DFT results

Within LAK, KO<sub>2</sub>Rb<sub>5</sub>Te (space group #123) (remark: doubtful) is found to have a direction-averaged hole mass m<sub>h</sub> (harmonic mean) of 2.344 m_e.
Au<sub>4</sub>Br<sub>3</sub>IS<sub>4</sub> (space group #1) was studied in optB86b-vdW (remark: doubtful), where its direction-averaged hole mass m<sub>h</sub> (harmonic mean) equals 1.903 m_e.